Calculations on an O vacancy near the interface of Al2O3 on Ge(001) (0.4 Å into the amorphous Al2O3 from interface 1, the upper (001) face of Ge against Al2O3, at a site bonded to 1 Al + 2 Ge) with HISS (remark: one site in one model; one charge is only metastable; includes a wider rearrangement of the stack; the carrier is trapped on other atoms nearby; its rebonding leaves an atom further out short of a bond; not converged with the cell's size; the same calculation in HSE06 missed its lab check) yield a (0/-1) charge transition level above the Ge VBM of 1.72 eV and a (0/-2) charge transition level above the Ge VBM of 1.25 eV.